First-principles data

Compound  Symmetry  System  Method  Result
Pb3SnTi2O9  P4mm  -  PBE  lowest optical phonon at the zone centre (negative if imaginary) 25.01 cm⁻¹
Na2H8AsPO10  Pm  at 6 GPa  PBEsol  volume 8.7 Å³/atom